2H-AlN, Y at the Al position, charge +1, spin 1/2, about Cs symmetry; PBEsol on HSE06 geometries; net unpaired spin on all aluminum atoms combined 0.02 electrons; net unpaired spin on all nitrogen atoms combined 0.93 electrons; net unpaired spin on all yttrium atoms combined 0.05 electrons
pseudomorphic Si₀.₅Ge₀.₅/Si(001), Ge atom (bonded to 1 H at 1.68 Å and 3 Si at 2.36 to 2.38 Å; bonded to the added H; 7.5 Å into the Si0.5Ge0.5 from the other interface) at interstitial H (charge +1; 8.3 Å into the Si0.5Ge0.5 from the interface) in a stack; HSE06 (remark: one small model of the interface); IAO partial charge on Ge in the ground state 0.14 e
m-HfO₂, Al at the Hf position next to Lu at the Hf position, charge -1, spin 1/2, about C1 symmetry, nucleus: O with 3 Hf at 2.04 to 2.13 Å, 4.92 Å from the atom with the most spin; r2SCAN on HSE06 geometries (remark: this charge is never the stable one; in a test radical the isotropic part was over 25% off the all-electron value); isotropic hyperfine parameter a for ¹⁷O -3.67 MHz; ¹⁷O dipolar hyperfine coupling T (A∥ = a_iso + 2T) -2.87 MHz
(Si, Ce)-codoped t-ZrO₂ (P42/nmc) with dopants on 3.12% and 3.12% of cation sites, respectively, stress-free, one quasi-random Zr30SiCeO64 cell; PBEsol (remark: not checked against measurements); orientationally averaged ε_∞ 5.61
diamond(111), with one H on each top C atom, after replacing 9.1 H per nm² by Cl, 0.88 nm² cell; r2SCAN+rVV10; back-bond scission count per cell 0
•O=Hf2 center near the interface of a-HfO₂ with single-layer MoS₂, 1.2 Å into the amorphous HfO2 from interface 1, total charge 0, reaction: O-H → bare O + H on a nearby anion; HSE06+D3(BJ) (remark: one path at one site in one model; not checked against measurements); activation barrier in the forward direction 0.94 eV; activation energy of the reverse reaction 0.16 eV; reaction energy 0.78 eV
Mo3Si in Pm-3n, Co migration by the interstitial mechanism; optB86b-vdW on r2SCAN geometries (remark: not checked against measurements); migration energy for three-dimensional diffusion 0.75 eV; highest saddle-point energy along the Co diffusion path relative to bulk Co 5.01 eV
In-Ga-O in the amorphous phase (In:Ga at. ratio 2:1), O atom (bonded to 2 In and 1 Ga at 1.88 to 2.13 Å), defect-free, quenched sample 6; r2SCAN (remark: such values missed their lab check; a learned potential made the glass); NQCC C_Q for ¹⁷O 3.78 MHz; electric field gradient asymmetry parameter 0.65
bare Si(111), with adatoms and rest atoms (2×2), surface Si atom (bonded to 4 Si; 1.0 Å below the adsorbate-free surface's top heavy atom) beside reacted AlMe2Cl (split into CH3AlCl (on Si) and CH3 (on Si)), coverage 0.65 per nm²; r2SCAN on r2SCAN+rVV10 geometries (remark: the real surface's full reconstruction is left out; other products may be lower); net Bader charge of the silicon atom in the ground state -0.04 e; net Bader charge of the core-ionized silicon atom, core-hole charge included -1.10 e
gas-phase ligand exchange between InF₃ and SiH(CH₃)₃ to form InHF₂ and SiF(CH₃)₃; transition-state theory with Eckart tunneling on ωB97M-V//ωB97X-D3(BJ) (remark: not checked against measurements; overstated, as the saddle lies below the reactants); log10(k_∞/k_coll) at 100 °C -1.2; log10(k_∞/k_coll) at 200 °C -2.0; log10(k_∞/k_coll) at 300 °C -2.5; log10(k_∞/k_coll) at 400 °C -2.9
a-In–Ga–Zn–O with cation ratio In:Ga:Zn = 1:4:1, O atom (bonded to 2 Ga and 1 Zn; 3.20 Å from the defect) at an O vacancy holding one H (charge +1; as H on metal; the missing O was bonded to 1 In, 2 Ga and 1 Zn; nearest metals Ga at 1.8 Å, Zn at 2.1 Å, Ga at 2.3 Å, In at 2.4 Å and Ga at 3.5 Å); r2SCAN (remark: such values missed their lab check; a learned potential made the glass); NQCC C_Q for ¹⁷O 4.23 MHz; electric field gradient asymmetry parameter 0.73
Ga-Zn-O in the amorphous phase (Ga:Zn at. ratio 5:1), Ga atom (bonded to 6 O; 3.78 Å from the defect) at interstitial H (charge -1; as a hydroxyl; nearest metals Ga at 2.3 Å, Ga at 2.4 Å, Ga at 2.6 Å, Zn at 2.7 Å and Ga at 3.1 Å); HSE06 on r2SCAN geometries (remark: such values missed their lab check; a learned potential made the glass; metals trap two of the electrons); ⁷¹Ga QCC (C_Q) -17.1 MHz